Ca2F6Mn (P-3m1); HSE06; largest atomic magnetic moment: 4.39 μ_B; magnetization: 0.00 T; magnetic energy difference ΔE = E_other − EFM (lowest-energy other order): -4 meV per magnetic atom